Relaxed structures from a DFT study of WCl5 adsorbed on bare C54-TiSi2(001)

They can include metastable forms and reference structures, such as a clean host or a free molecule. Learned potentials proposed many of the starting structures, and made any amorphous part.

A slab (5 Cl, 64 Si, 32 Ti and 1 W atoms, net moment 0.5 μB), relaxed in optB88-vdW with the first 48 atoms held:
102
Lattice="12.6778 0 0 -1.7814 12.6219 0 0 0 27.2808" pbc="T T F"
Si 5.014 0.257 5.052
Ti 2.265 0.789 5.052
Si 12.195 1.321 5.052
Si 9.545 1.835 5.052
Ti 6.797 2.366 5.052
Si 4.05 2.899 5.052
Si 1.398 3.412 5.052
Ti 11.329 3.945 5.052
Si 8.581 4.476 5.052
Si 5.93 4.99 5.052
Ti 3.183 5.522 5.052
Si 0.434 6.054 5.052
Si 10.462 6.568 5.052
Ti 7.714 7.1 5.052
Si 4.966 7.632 5.052
Si 2.316 8.146 5.052
Ti -0.433 8.677 5.052
Si 9.498 9.21 5.052
Si 6.847 9.723 5.052
Ti 4.099 10.256 5.052
Si 1.351 10.787 5.052
Si -1.299 11.3 5.052
Ti 8.631 11.833 5.052
Si 5.883 12.365 5.052
Ti 0 0 7.201
Si 9.93 0.532 7.201
Si 7.279 1.046 7.201
Ti 4.532 1.578 7.201
Si 1.783 2.11 7.201
Si 11.811 2.623 7.201
Ti 9.063 3.156 7.201
Si 6.315 3.688 7.201
Si 3.665 4.201 7.201
Ti 0.916 4.733 7.201
Si 10.847 5.265 7.201
Si 8.196 5.779 7.201
Ti 5.448 6.311 7.201
Si 2.701 6.843 7.201
Si 0.049 7.357 7.201
Ti 9.98 7.889 7.201
Si 7.231 8.421 7.201
Si 4.581 8.934 7.201
Ti 1.834 9.466 7.201
Si -0.914 9.999 7.201
Si 9.113 10.512 7.201
Ti 6.364 11.045 7.201
Si 3.617 11.576 7.201
Si 0.966 12.089 7.201
Si 3.606 0.536 9.339
Si 8.155 2.112 9.335
Si 1.816 5.795 9.343
Ti -0.889 6.314 9.326
Si 2.749 10.513 9.338
Si 9.996 11.559 9.347
Si 7.293 12.075 9.345
Si 0.908 1.077 9.385
Ti 10.869 1.582 9.432
Si 5.446 2.622 9.375
Ti 2.717 3.15 9.401
Si -0.032 3.724 9.419
Si 9.995 4.223 9.367
Ti 7.26 4.727 9.413
Si 4.563 5.247 9.357
Si 9.066 6.836 9.354
Si 6.337 7.381 9.359
Ti 3.637 7.898 9.407
Si 0.909 8.407 9.38
Si 10.937 8.878 9.372
Ti 8.19 9.466 9.388
Si 5.445 9.993 9.375
Ti 0.018 11.036 9.399
Ti 4.565 12.62 9.37
Si 2.176 4.613 11.421
Si 6.829 6.194 11.443
Si 4.069 6.439 11.434
Si 8.735 8.043 11.449
Si 11.39 0.061 11.477
Ti 8.6 0.78 11.454
Si 5.848 1.386 11.499
Si 3.292 1.683 11.467
Si 10.344 3.058 11.486
Si 7.765 3.237 11.452
Si 3.105 9.375 11.452
Si 0.53 9.613 11.506
Ti 10.485 10.216 11.461
Si 7.621 10.911 11.483
Si 5.056 11.229 11.499
Ti 2.296 11.838 11.465
Si -0.47 12.487 11.489
Ti 4.987 3.971 11.555
Si -0.459 5.12 11.573
Ti 9.482 5.537 11.574
Ti 1.408 7.078 11.578
Si 11.34 7.555 11.558
Ti 5.906 8.653 11.564
Ti 0.444 2.399 11.663
W 5.438 6.308 13.479
Cl 0.506 2.467 13.929
Cl 4.857 4.01 13.971
Cl 7.795 5.64 13.972
Cl 3.073 6.969 13.959
Cl 6.004 8.604 13.988

A slab (64 Si and 32 Ti atoms), relaxed in vdW-DF2 with the first 48 atoms held:
96
Lattice="12.8861 0 0 -1.8106 12.8293 0 0 0 27.729" pbc="T T F"
Si 5.096 0.261 5.135
Ti 2.303 0.802 5.135
Si 12.396 1.342 5.135
Si 9.702 1.865 5.135
Ti 6.909 2.405 5.135
Si 4.116 2.946 5.135
Si 1.421 3.468 5.135
Ti 11.515 4.009 5.135
Si 8.722 4.55 5.135
Si 6.028 5.072 5.135
Ti 3.235 5.613 5.135
Si 0.442 6.154 5.135
Si 10.634 6.676 5.135
Ti 7.841 7.217 5.135
Si 5.048 7.757 5.135
Si 2.354 8.28 5.135
Ti -0.44 8.82 5.135
Si 9.654 9.361 5.135
Si 6.959 9.883 5.135
Ti 4.166 10.424 5.135
Si 1.373 10.964 5.135
Si -1.321 11.486 5.135
Ti 8.773 12.027 5.135
Si 5.979 12.568 5.135
Ti 0 0 7.319
Si 10.093 0.541 7.319
Si 7.399 1.063 7.319
Ti 4.606 1.604 7.319
Si 1.813 2.144 7.319
Si 12.005 2.666 7.319
Ti 9.212 3.207 7.319
Si 6.419 3.749 7.319
Si 3.725 4.27 7.319
Ti 0.931 4.811 7.319
Si 11.025 5.352 7.319
Si 8.331 5.873 7.319
Ti 5.538 6.415 7.319
Si 2.745 6.956 7.319
Si 0.05 7.478 7.319
Ti 10.144 8.019 7.319
Si 7.35 8.559 7.319
Si 4.656 9.081 7.319
Ti 1.864 9.622 7.319
Si -0.929 10.163 7.319
Si 9.262 10.685 7.319
Ti 6.469 11.226 7.319
Si 3.677 11.766 7.319
Si 0.982 12.288 7.319
Ti 6.441 0.037 9.541
Si 3.628 0.506 9.548
Si 1.013 1.023 9.503
Si 8.314 2.143 9.525
Si 5.549 2.675 9.482
Si -0.004 3.761 9.493
Si 10.164 4.191 9.473
Ti 7.375 4.811 9.545
Si 4.586 5.431 9.473
Si 1.867 5.86 9.492
Si 9.2 6.948 9.482
Si 6.436 7.48 9.525
Si 0.85 8.599 9.503
Si 11.121 9.116 9.549
Ti 8.308 9.585 9.541
Si 2.84 10.697 9.455
Ti 0.026 11.226 9.529
Si 10.099 11.755 9.456
Ti 11.101 1.564 9.584
Ti 2.787 3.19 9.582
Ti 11.962 6.432 9.582
Ti 3.648 8.058 9.585
Si 5.463 10.174 9.551
Si 7.477 12.277 9.55
Ti 5.036 4.08 11.545
Ti 9.712 5.543 11.544
Ti 0.573 2.441 11.613
Ti 1.291 7.181 11.612
Si 1.522 9.82 11.578
Ti 10.173 10.369 11.62
Ti 2.765 12.083 11.621
Si -1.467 12.63 11.577
Ti 8.784 0.809 11.659
Si 5.837 1.648 11.72
Si 10.757 3.156 11.731
Si 7.84 3.307 11.67
Si 2.2 4.692 11.669
Si -0.338 4.929 11.67
Si 6.909 6.315 11.669
Si 3.991 6.465 11.732
Si 8.914 7.975 11.72
Ti 5.965 8.814 11.66
Si 3.284 1.555 11.776
Si 11.467 8.067 11.777
Si 7.645 11.062 11.763
Si 5.294 11.39 11.763
Si 11.308 1.002 12.516
Si 3.442 8.619 12.52
